Simulation summary

GGA-PBEsol run on aluminum niobate (Pbcn), +2.4% biaxial strain in the (001) plane finished: orientationally averaged effective hole mass (harmonic average) = 1.449 mₑ, elastic strain energy = 13.86 meV per atom, mean in-plane stress σ_∥ (positive = tensile) = 8.938 GPa
DFT-LDA run on YAlN2 (I41/amd) finished: orientationally averaged effective hole mass (harmonic average) = 0.450 mₑ